| Crystal | Symmetry | System | Method | Result |
|---|---|---|---|---|
| barberiite (NH₄BF₄) | - | gap: G0W0 | the Bethe-Salpeter equation (on r2SCAN's bands, from G0W0's gap) | theoretical E_opt (lowest bright exciton, QP gap from G0W0) 11.99 eV |
| BiPS₄ | P1̄ | - | r2SCAN+D4 | theoretical Eg 2.2 eV |
| BaRhH₂ | Cmcm | - | r2SCAN+rVV10 | net transport spin polarization along the majority-spin direction -17 %; rms electron velocity at the Fermi level 5.21 10⁵ m/s; minimum plasma frequency over all directions 0.77 eV; resistivity–mean free path product 35.4 10⁻¹⁶ Ω m²; product of bulk resistivity and mean free path along the most favourable axis 13.6 10⁻¹⁶ Ω m²; ρλ figure of merit along the least favorable axis 272.3 10⁻¹⁶ Ω m² |
| ThPtAg | P6̄m2 | - | r²SCAN | mean atomic volume 22 Å³/atom |